First-principles data

## Ni2Cu3 (Immm), +1% biaxial strain in the (100) plane
DFT (PBEsol) results
d_max from Ni to its first coordination shell: 2.537 Å
lattice strain perpendicular to the (100) planes: -0.728 %

## monoclinic HfSn2Te6 (C2/m)
PET-OMat-S (machine-learned potential) results
remark: doubtful: it includes the strain energy of another functional's geometry
formation energy from the elements: -0.33 eV/atom

## tetragonal CoCu (P4/nmm), under an applied pressure of 10 GPa
DFT (PBEsol) results
density of electronic states g(E) within roughly 0.2 eV on either side of the Fermi level: 0.915 states/eV per atom
mean magnitude of the group velocity on the Fermi surface: 3.220 10⁵ m/s
spin polarisation of the electronic states near the Fermi level: -60.13 %
largest atomic spin magnetic moment: 1.420 Bohr magnetons
relative enthalpy ΔH vs. the P-3m1 polymorph: 44.42 meV/atom

## chalcopyrite MgGeP2, biaxially strained by +3% in the (001) plane
PET-OMat-S (machine-learned potential) results
strain energy: 8.807 meV/atom
mean in-plane stress σ∥ (positive = tensile): 1.769 GPa

## rhombohedral BaSrSbI (R3m)
DFT (PBEsol) results
bulk modulus B0: 23 GPa

## monoclinic Rb2Li4Ac2BiSb3 (Cm)
r2SCAN meta-GGA results
formation energy from the elements: -0.95 eV/atom

## orthorhombic HfV2C (Cmcm)
r2SCAN meta-GGA results
formation energy from the elements: -0.42 eV/atom

## rhombohedral ordered Cd0.75Hg0.25S0.5Te0.5 (R3m)
Stillinger-Weber (force field) results
bulk modulus B0: 48 GPa

## In3Ga4P3Sb4 (R3m), +2.25% uniaxial strain along [0001], other dimensions held
r2SCAN meta-GGA results
strain energy: 5.164 meV/atom
uniaxial tensile stress (negative in compression): 2.653 GPa

## cubic DyLi2Pb (Fm-3m), cell parameters taken from DyPd2Pb
TM results
magnetic moment: 1.13 μB/atom

## tetragonal MnCo4Ni4 (I4/mmm)
DFT (PBEsol) results
elastic stiffness coefficient c13: 171.7 GPa
elastic stiffness coefficient c33: 274.3 GPa
elastic stiffness coefficient c44: 154.7 GPa
largest atomic spin magnetic moment: 2.923 Bohr magnetons
polycrystalline Poisson's ratio ν (Hill average): 0.294
speed of sound (longitudinal, polycrystalline): 6.105 km/s

## trigonal MgLaNi2Al2 (P-3m1), cell parameters taken from MgLaNi2Ga2
LAK results
density of electronic states g(E) within roughly 0.2 eV on either side of the Fermi level: 0.588 states/eV per atom